Calculated properties

Formula; Symmetry; Case; Method; Remark; Result
Ni6PdPt3; Pm, monoclinic; -; EAM (force field); -; "Hill-averaged shear modulus GH 53.33 GPa; Young's modulus (Voigt–Reuss–Hill average) 146.9 GPa; highest Γ-point phonon frequency of the simulation cell 282.2 cm-1; mixing energy relative to Pt2Ni3 and Pd2Ni3 in the Pm structure 3.424 meV per atom; isotropic Poisson ratio (VRH) 0.378; polycrystalline longitudinal sound velocity 4.379 km s⁻¹"
MgSeTe5Zn5; P3m1, trigonal; Mg-site Au, 1 in 4; OFR2; doubtful: it includes the strain energy of another functional's geometry; energy of substitution 3.06 eV